{"compound": "InGaZnO₄ in a low-density amorphous state at 5.24 g/cm³", "system": "In atom (with a share of the trapped electrons; neighbours O at 2.13, 2.14 and 2.29 Å; nearest metal In at 2.92 Å; 2.65 Å from the defect) at interstitial H (charge -1; as a hydroxyl; nearest metals Zn at 2.4 Å, Ga at 2.6 Å, In at 2.6 Å, In at 2.7 Å and Ga at 2.9 Å)", "method": "r2SCAN ΔSCF", "remark": "not checked against measurements; a learned potential made the glass; metals trap two of the electrons, and in HSE06 such forms are almost never as stable as charge +1; without the cell's charged background, about 0.2 eV higher per unit of positive charge", "core-electron binding energy shift ΔCEBE of In 3d from the In mean in the defect-free film [eV]": -0.16}